Calculated properties

crystal; case; method; remark; As 3d5/2 chemical shift referenced to the arsenic atom bonded to 3 H in the free AsH3 molecule [eV]
clean β-Ga2O3(010) slab; "As atom (in AsH2; bonded to 2 H, and to 2 Ga of the surface) of reacted AsH3 (split into AsH2 (on Ga) and H (on O)), coverage 0.73 per nm²"; HSE06 ΔSCF on r²SCAN+rVV10 geometries; "not checked against measurements; the surface is metastable, as it has a lower form; other products may be lower"; -0.57